Calculated properties

Formula, Space group, System, Method, Remark, Result, experiment
Sb2STe2, P3m1, (0001)-plane biaxial strain: -3.6%, PET-MAD-S 1.6+D3(BJ) (machine-learned potential), -, V/N 28.5 Å³ per atom, -
2H-SiC, P63mc, -1% biaxial strain in the (0001) plane, r²SCAN, -, computed E_gap 2.56 eV, "unstrained SiC (2H, P63mc): band gap 3.2 eV"
ordered AlP0.25As0.75, Cm, lattice fixed to that of Ga4PAs3, r²SCAN, without LO-TO splitting, ω_max(Γ) 415 cm-1, -
ordered Hf0.5Zr0.5Se2, -, "freestanding sheet, +1.2% in-plane uniaxial strain perpendicular to the shortest lattice vector", GGA-PBE, doubtful, electron band mass 0.31 mₑ, -
Na3InF6, Fm-3m, pressure: 5 GPa, MACE-MPA-0+D3(BJ) (machine-learned potential), -, lowest Γ-point phonon frequency excluding acoustic modes (imaginary reported as negative) -162.4 cm-1, -
Hg3Zn3SeTe5, P3m1, (0001)-plane biaxial strain: +1%, r²SCAN, -, a-axis lattice constant 4.464 angstrom; c lattice constant 21.82 angstrom; density 6.679 g cm⁻³; avg. NN distance rNN 2.686 angstrom; minimum first-shell coordination distance d_min of Hg 2.671 angstrom; maximum first-shell Hg–neighbour separation r_max 2.817 angstrom, -
Cs2HF, R-3m, [0001] axis strained uniaxially by +1.2%, GGA-PBE, -, E_strained − E_unstrained 0.205 meV atom⁻¹; uniaxial stress σ (positive in tension) 0.220 GPa, -
TiTa2NbO8, Immm, -, r²SCAN, -, V/N 11.5 Å³ per atom, -